Simulation summary

FeIr3 intermetallic in R-3m, rhombohedral / DFT-r2SCAN / volume 13.8 Å³/atom
WIr2Rh intermetallic in Cmcm, orthorhombic / DFT-r2SCAN / density 19.48 g/cm³ / mean distance to the nearest neighbour 2.698 Å / lattice constant a 5.504 Å / lattice constant b 9.497 Å / lattice constant c 4.379 Å / mean distance from Ir to its 12 nearest neighbours 2.725 Å